Simulation summary

| Compound | Symmetry | Theory | Result |
|---|---|---|---|
| Y5Bi4Te | I4/m | r2SCAN+rVV10 | ħω_p (intraband, unscreened) 3.15 eV; ħω of the lowest plasmon 0.80 eV; spectral width of the transmission window above the plasmon 0.05 eV; solar absorptance of an opaque sample 61 %; fraction of daylight transmitted by a 10-nm-thick film 33 %; width of the energy range where the principal components of Re ε differ in sign 0.00 eV |
| SrIrSn2 | P21/m | r²SCAN | ħω_p (intraband, unscreened) 4.31 eV; minimum Drude plasma frequency over polarization directions 3.30 eV; ħω of the lowest plasmon 12.44 eV; −ε′/ε″ (633 nm) 0.25; solar absorptance of an opaque sample 45 %; fraction of daylight transmitted by a 10-nm-thick film 41 % |
| Ca3Zr2TaN6 | C2/m | r²SCAN | ħω_p (intraband, unscreened) 3.69 eV; minimum Drude plasma frequency over polarization directions 3.58 eV; ħω of the lowest plasmon 1.39 eV; spectral width of the transmission window above the plasmon 1.13 eV; solar absorptance of an opaque sample 63 %; fraction of daylight transmitted by a 10-nm-thick film 86 % |
| Ba3Pd4Sb4 | C2/m | r2SCAN+rVV10 | ħω_p (intraband, unscreened) 2.97 eV; minimum Drude plasma frequency over polarization directions 2.05 eV; ħω of the lowest plasmon 11.58 eV; solar absorptance of an opaque sample 55 %; fraction of daylight transmitted by a 10-nm-thick film 47 %; width of the energy range where the principal components of Re ε differ in sign 0.00 eV |
| Pd14AgSb | P4/mmm | r²SCAN | ħω_p (intraband, unscreened) 3.90 eV; minimum Drude plasma frequency over polarization directions 3.61 eV; −ε′/ε″ (633 nm) 0.61; solar absorptance of an opaque sample 30 %; fraction of daylight transmitted by a 10-nm-thick film 23 %; width of the energy range where the principal components of Re ε differ in sign 0.00 eV |
| Sr4Pd2Ag5 | P2/m | r²SCAN | ħω_p (intraband, unscreened) 4.42 eV; minimum Drude plasma frequency over polarization directions 3.96 eV; ħω of the lowest plasmon 7.33 eV; −ε′/ε″ (633 nm) 0.39; solar absorptance of an opaque sample 42 %; fraction of daylight transmitted by a 10-nm-thick film 42 % |
| CaCo2PtSi2 | Imma | r²SCAN | ħω_p (intraband, unscreened) 2.70 eV; minimum Drude plasma frequency over polarization directions 2.09 eV; ħω of the lowest plasmon 18.56 eV; −ε′/ε″ (633 nm) 0.04; solar absorptance of an opaque sample 47 %; fraction of daylight transmitted by a 10-nm-thick film 28 % |
| C15 GdPt2 | - | r²SCAN | ħω_p (intraband, unscreened) 3.66 eV; ħω of the lowest plasmon 12.63 eV; solar absorptance of an opaque sample 40 %; fraction of daylight transmitted by a 10-nm-thick film 16 %; average interband dielectric loss factor ε″ over the 800–2500 nm band 39 |
| Fe5IrPt2 | I4/mmm | r²SCAN | ħω_p (intraband, unscreened) 5.56 eV; minimum Drude plasma frequency over polarization directions 5.31 eV; ħω of the lowest plasmon 22.82 eV; −ε′/ε″ (633 nm) 0.07; solar absorptance of an opaque sample 38 %; fraction of daylight transmitted by a 10-nm-thick film 21 % |
| LaHfPd4Al2 | P-6m2 | r²SCAN | ħω_p (intraband, unscreened) 4.25 eV; minimum Drude plasma frequency over polarization directions 2.50 eV; ħω of the lowest plasmon 12.81 eV; −ε′/ε″ (633 nm) 0.11; solar absorptance of an opaque sample 42 %; fraction of daylight transmitted by a 10-nm-thick film 44 % |
| Ba2RuZnN | P4/mmm | r2SCAN+rVV10 | ħω_p (intraband, unscreened) 4.41 eV; minimum Drude plasma frequency over polarization directions 3.62 eV; ħω of the lowest plasmon 7.61 eV; −ε′/ε″ (633 nm) 0.52; solar absorptance of an opaque sample 42 %; fraction of daylight transmitted by a 10-nm-thick film 40 % |
| MgNiIn5 | P4/mmm | r²SCAN | ħω_p (intraband, unscreened) 7.06 eV; ħω of the lowest plasmon 11.75 eV; −ε′/ε″ (633 nm) 0.91; solar absorptance of an opaque sample 21 %; fraction of daylight transmitted by a 10-nm-thick film 15 %; width of the energy range where the principal components of Re ε differ in sign 0.00 eV |
| TbPdGe2 | Immm | r²SCAN | ħω_p (intraband, unscreened) 3.76 eV; minimum Drude plasma frequency over polarization directions 2.69 eV; ħω of the lowest plasmon 15.67 eV; solar absorptance of an opaque sample 45 %; fraction of daylight transmitted by a 10-nm-thick film 25 %; width of the energy range where the principal components of Re ε differ in sign 0.00 eV |
| Ti3GeC | Pnma | r²SCAN | ħω_p (intraband, unscreened) 3.26 eV; minimum Drude plasma frequency over polarization directions 1.61 eV; ħω of the lowest plasmon 19.08 eV; solar absorptance of an opaque sample 49 %; fraction of daylight transmitted by a 10-nm-thick film 27 %; width of the energy range where the principal components of Re ε differ in sign 0.00 eV |
| Mg2Zn2Al | P4/mbm | r²SCAN | ħω_p (intraband, unscreened) 7.71 eV; minimum Drude plasma frequency over polarization directions 7.26 eV; ħω of the lowest plasmon 2.04 eV; spectral width of the transmission window above the plasmon 0.00 eV; −ε′/ε″ (633 nm) 1.7; solar absorptance of an opaque sample 18 % |
| Pt6AlGe | I-42m | r²SCAN | ħω_p (intraband, unscreened) 3.31 eV; minimum Drude plasma frequency over polarization directions 3.02 eV; solar absorptance of an opaque sample 42 %; fraction of daylight transmitted by a 10-nm-thick film 15 %; width of the energy range where the principal components of Re ε differ in sign 0.00 eV; average interband dielectric loss factor ε″ over the 800–2500 nm band 33 |